Task: estimate the HSE result for MgCsP (P4/nmm).
Answer: theoretical min. direct gap 2.12 eV and crystallographic density D_x 3.55 g/cm3

Task: estimate the r²SCAN result for Heusler alloy TiRu₂Ge.
Answer: crystallographic density D_x 9.73 g/cm3, decomposition energy (negative if stable) -208 meV atom⁻¹ and atomisation energy per atom 6.05 eV per atom

Task: estimate the r²SCAN result for Be₃CaO₄ (P6̄2c).
Answer: theoretical min. direct gap 4.44 eV

Q: What does r2SCAN+rVV10 give for RuCoP (Pnma)?
A: The decomposition energy (negative if stable) is -45 meV atom⁻¹ and the Fermi-level density of states is 0.52 per eV per atom.

Q: What does r²SCAN give for VCu₂NaO₄ (I4̄2m) (no spin)?
A: The crystallographic density D_x is 4.56 g/cm3 and the atomisation energy per atom is 4.80 eV per atom.

Q: What does r²SCAN give for Al₃BO₆ (P1̄)?
A: The E_form is -3.0 eV per atom.

Task: estimate the r2SCAN+rVV10 result for Rh₂BaP₂ (I4/mmm).
Answer: magnetic moment 0.0 μB/atom

Q: What does r²SCAN give for Bi₂MnSr₂ (P6̄m2)?
A: The μ_0M (r2SCAN) is 0.00 T.

Q: What does GGA-PBE give for Cs2NiP2 (Cmcm)?
A: The theoretical band gap is 0.6 eV.

Q: What does r2SCAN+rVV10 give for Na3AuS2 (R-3c)?
A: The G is 16 GPa and the Young's modulus is 41 GPa.

Task: estimate the r2SCAN+rVV10 result for OsKCl₆ (C2/m).
Answer: E_form -1.1 eV per atom

Q: What does r²SCAN give for U4FeSi3 (I4/mcm)?
A: The crystallographic density D_x is 12.18 g/cm3, the atomisation energy per atom is 5.21 eV per atom and the Fermi-level density of states is 1.27 per eV per atom.

Q: What does r2SCAN+U give for V₆Al₂O₉ (C2/m)?
A: The magnetic moment is 0.0 μB/atom.

Task: estimate the r²SCAN result for CsVCl6 (F-43m).
Answer: crystallographic density D_x 2.50 g/cm3, decomposition energy (negative if stable) 27 meV atom⁻¹ and atomisation energy per atom 3.15 eV per atom

Task: estimate the GGA-PBEsol result for CuCaSrH₆ (P6₃mc).
Answer: crystallographic density D_x 3.61 g/cm3 and Fermi-level density of states 0.31 per eV per atom

Task: estimate the an optimally tuned hybrid (PBE-based, with a spin-orbit correction) result for vacancy-ordered double perovskite Cs2PtBr6 (Fm-3m).
Answer: theoretical difference between the minimum direct gap and the fundamental gap with the optimally tuned hybrid functional 0.11 eV